First-principles data

compound; case; method; remark; length of the shortest adsorbate-to-surface Al-N bond [Å]
AlMe2(OiPr) adsorbed on θ-TaN(0001), with a full layer of NH in the places of the next N; undissociated, 1.12 molecules/nm²; rev-vdW-DF2; an idealized termination; 2.02